{"formula": "Mg5Zn2In", "sg": "Fmmm, orthorhombic", "case": "Au on the In site (AuIn), substitution level 1/4", "xc": "MACE-MPA-0 (machine-learned potential)", "remark": "doubtful", "substitution energy [eV]": -1.28}
{"formula": "RuNi7", "sg": "Fm-3m", "case": "Ir substituting for Ru, 1 in 4", "xc": "PBEsol", "substitution energy [eV]": -0.46}
{"formula": "YInSe2", "sg": "R-3m, rhombohedral", "case": "Sn on the Y site (SnY), substitution level 1/7", "xc": "r2SCAN", "substitution energy [eV]": 4.70}
{"formula": "BaGa2Se4", "sg": "Cccm, orthorhombic", "case": "I on the Se site (ISe) (site 1 of 2), substitution level 1/16", "xc": "AM05", "remark": "doubtful: it includes the strain energy of another functional's geometry", "substitution energy [eV]": 1.42}
{"formula": "MoN", "sg": "P6_3/mmc, hexagonal", "case": "Zn on the Mo site (ZnMo) (site 1 of 2), substitution level 1/16", "xc": "r2SCAN+SOC", "remark": "doubtful: it includes the strain energy of another functional's geometry", "substitution energy [eV]": 1.30}
{"formula": "rhombohedral KNbO3", "sg": "R3m", "case": "Pb substituting for K, 1 in 7", "xc": "rev-vdW-DF2", "remark": "doubtful", "substitution energy [eV]": 2.27}
{"formula": "Y9In3N2", "sg": "P-3m1, trigonal", "case": "O on the N site (ON), substitution level 1/4", "xc": "HSE06", "substitution energy [eV]": -1.91}
{"formula": "Cd6S4SeTe", "sg": "P1", "case": "Ga substituting for Cd (next to 3 S and 1 Se), 1 in 24", "xc": "HSE06", "substitution energy [eV]": 1.11}
{"formula": "Al8C3N4", "sg": "R-3m, rhombohedral", "case": "Se on the C site (SeC) (4-fold site), substitution level 1/12", "xc": "PBEsol", "substitution energy [eV]": 0.85}
{"formula": "cubic TiAl3", "case": "Cu on the Ti site (CuTi), substitution level 1/8", "xc": "r2SCAN", "substitution energy [eV]": 1.74}
{"formula": "KNa2LaCl6", "sg": "R3, rhombohedral", "case": "Li on the Na site (LiNa) (site 1 of 2), substitution level 1/6", "xc": "PBEsol", "substitution energy [eV]": 0.07}
{"formula": "Si2N2O", "sg": "Cmc2_1, orthorhombic", "case": "Na on the Si site (NaSi), substitution level 1/12", "xc": "PBEsol", "substitution energy [eV]": 9.70}
{"formula": "Ga3Bi", "sg": "P4mm, tetragonal", "case": "Sb on the Bi site (SbBi), substitution level 1/8", "xc": "r2SCAN", "substitution energy [eV]": -0.07}
{"formula": "Zn3SSe2", "sg": "Cc", "case": "As substituting for S, 1 in 6", "xc": "LDA", "remark": "doubtful: it includes the strain energy of another functional's geometry", "substitution energy [eV]": 2.62}
{"formula": "Heusler NbNi2Ga", "sg": "Fm-3m, cubic", "case": "Ta on the Nb site (TaNb), substitution level 1/8", "xc": "TM", "remark": "doubtful: it includes the strain energy of another functional's geometry", "substitution energy [eV]": 0.00}
{"formula": "2H-SiC", "sg": "P63mc", "case": "Br substituting for C, 1 in 36", "xc": "SevenNet-0 (machine-learned potential)", "substitution energy [eV]": 2.42}
{"formula": "Li2Cu2TeO6", "sg": "C2/m, monoclinic", "case": "Hg on the Li site (HgLi), substitution level 1/8", "xc": "r2SCAN", "substitution energy [eV]": 4.91}
{"formula": "RuIr3", "sg": "P4/mmm", "case": "Au substituting for Ir (next to 8 Ir and 4 Ru), 1 in 24", "xc": "PBEsol", "substitution energy [eV]": 1.32}
{"formula": "beta-FeB4O7", "case": "Al on the Fe site (AlFe), substitution level 1/4", "xc": "PBEsol", "substitution energy [eV]": -2.65}
{"formula": "hexagonal ZrP", "sg": "P63/mmc", "case": "Sb substituting for P (site 1 of 2), 1 in 16", "xc": "r2SCAN+rVV10", "remark": "doubtful: it includes the strain energy of another functional's geometry", "substitution energy [eV]": 2.72}
{"formula": "La2Ni3P4", "sg": "P-4m2, tetragonal", "case": "Co on the Ni site (CoNi) (site 3 of 3), substitution level 1/12", "xc": "r2SCAN+rVV10", "substitution energy [eV]": 0.64}
{"formula": "Sr2MgAu4In3", "sg": "C222, orthorhombic", "case": "Pt on the Au site (PtAu) (site 1 of 3), substitution level 1/12", "xc": "mBEEF", "remark": "doubtful: it includes the strain energy of another functional's geometry", "substitution energy [eV]": -0.17}
{"formula": "HfZrS2Se2", "sg": "P2/m", "case": "P substituting for Se (next to 3 Zr), 1 in 8", "xc": "SCAN+rVV10", "remark": "doubtful: it includes the strain energy of another functional's geometry", "substitution energy [eV]": 2.25}
{"formula": "Ca2CdBi2", "sg": "Cmc2_1, orthorhombic", "case": "In on the Cd site (InCd), substitution level 1/6", "xc": "HSE06", "remark": "doubtful: it includes the strain energy of another functional's geometry", "substitution energy [eV]": 0.66}
{"formula": "Sc4Cu2GaAl", "sg": "R-3m, rhombohedral", "case": "Zn on the Al site (ZnAl), substitution level 1/4", "xc": "r2SCAN", "substitution energy [eV]": 0.20}
{"formula": "WNi4", "sg": "C2/m, monoclinic", "case": "Pt on the Ni site (PtNi), substitution level 1/24", "xc": "HSE06", "substitution energy [eV]": -0.56}
{"formula": "chalcopyrite AgAlS2", "case": "Te on the Al site (TeAl), substitution level 1/10", "xc": "PBEsol", "substitution energy [eV]": 4.43}
{"formula": "SrY2F8", "sg": "P4/mmm, tetragonal", "case": "O on the F site (OF), substitution level 1/24", "xc": "PBEsol", "substitution energy [eV]": 4.04}
{"formula": "HfGeO4", "sg": "I4_1/a, tetragonal", "case": "Au on the Ge site (AuGe), substitution level 1/4", "xc": "HSE06", "substitution energy [eV]": 7.99}
{"formula": "ZnO", "case": "Rh on the Zn site (RhZn), substitution level 1/18", "xc": "optPBE-vdW", "substitution energy [eV]": 4.15}
{"formula": "Pd3Au3Ga2", "sg": "P-62m, hexagonal", "case": "Ni on the Pd site (NiPd), substitution level 1/9", "xc": "r2SCAN", "substitution energy [eV]": 0.76}
{"formula": "NbS", "sg": "P-3m1, trigonal", "case": "Hf on the Nb site (HfNb), substitution level 1/18", "xc": "LDA", "remark": "doubtful: it includes the strain energy of another functional's geometry", "substitution energy [eV]": -0.94}